{"formula": "SnZn2AuSr", "sg": "Imm2", "xc": "r2SCAN", "maximum ρλ over the transport axes [×10⁻¹⁶ Ω m²]": 17.7}
{"formula": "CrVO4-type indium phosphate", "xc": "r2SCAN", "principal component of the electric field gradient at the indium site [×10²¹ V/m²]": -11.5, "asymmetry parameter η of the In EFG tensor": 0.56, "absolute value of eQV_zz/h at the indium nucleus [MHz]": 214, "highest ν_NQR(In) [MHz]": 34.7, "principal component of the electric field gradient at the phosphorus site [×10²¹ V/m²]": -1.79, "asymmetry parameter η of the P EFG tensor": 0.54}
{"formula": "Cs3Ba2NpO6", "sg": "C2/m", "xc": "r2SCAN", "formation enthalpy [eV per atom]": -2.6}
{"formula": "LiMnP2S6", "sg": "C2/c", "xc": "HSE06", "calculated energy gap [eV]": 1.2}
{"formula": "RuLaSr2O6", "sg": "C2/m", "xc": "HSE06", "calculated lowest direct bandgap [eV]": 2.65}
{"formula": "NaBr·H2O", "sg": "Pmma", "xc": "r2SCAN+rVV10", "2p orbital population per O atom (occupied states)": 5.0, "VBM-referenced center of mass of the occupied O 2p partial DOS [eV]": -4.01, "1s orbital population per H atom (occupied states)": 0.4, "VBM-referenced center of mass of the occupied H 1s partial DOS [eV]": -6.68, "4p orbital population per Br atom (occupied states)": 5.7, "VBM-referenced center of mass of the occupied Br 4p partial DOS [eV]": -0.62}
{"formula": "AlCuHo", "sg": "P-62m", "xc": "r2SCAN", "⟨V_Bader⟩(Ho) [Å^3]": 16.8, "⟨V_Bader⟩(Cu) [Å^3]": 22.9, "⟨V_Bader⟩(Al) [Å^3]": 16.0}
{"formula": "Hf7TiO16", "sg": "P-1", "xc": "r2SCAN", "mh* (40° from a*) [m_e]": 1.7, "hole effective mass at 38° from the normal to the ab plane [m_e]": 2.1, "effective mass of holes at 45° to the ac-plane normal [m_e]": 15}
{"formula": "Ni4Zr3Si4", "sg": "Immm", "xc": "r2SCAN", "⟨V_Bader⟩(Zr) [Å^3]": 13.3, "⟨V_Bader⟩(Ni) [Å^3]": 13.1, "⟨V_Bader⟩(Si) [Å^3]": 15.9}
{"formula": "NaCaSiO3(OH)", "sg": "P21", "xc": "HSE06", "calculated lowest direct bandgap [eV]": 6.29, "calculated band gap with SOC [eV]": 6.29}
{"formula": "Mn5Ge", "sg": "Cmmm", "xc": "r2SCAN", "mean net atomic charge of Mn from Bader analysis [e]": 0.17, "mean net atomic charge of Ge from Bader analysis [e]": -0.87}
{"formula": "AcNaI4", "sg": "C2/m", "xc": "r2SCAN+rVV10", "formation enthalpy [eV per atom]": -1.6}
{"formula": "Pd2ScSb", "sg": "Fm-3m", "xc": "r2SCAN", "Drude plasma frequency [eV]": 3.47, "r.m.s. Fermi speed [×10⁵ m/s]": 5.06, "bulk resistivity × electron mean free path [×10⁻¹⁶ Ω m²]": 21.9}
{"formula": "ReCs2BrCl5", "sg": "I4mm", "xc": "r2SCAN+rVV10", "formation enthalpy [eV per atom]": -1.6}
{"formula": "Ca7Ge3N2", "sg": "Cmmm", "xc": "r2SCAN", "interband ε2 at 0.5 eV": 6.3, "interband ε2 at 0.75 eV": 5.2, "interband ε2 at 1 eV": 4.0, "interband ε2 at 1.25 eV": 4.3, "interband ε2 at 1.5 eV": 5.9, "interband ε2 at 2 eV": 8.9}
{"formula": "PuRb2O2F4", "sg": "C2/m", "xc": "r2SCAN", "size of the spin moment per plutonium atom with spin-orbit interaction included [μ_B]": 1.52, "total spin magnetization with SOC [μB per formula unit]": 1.87}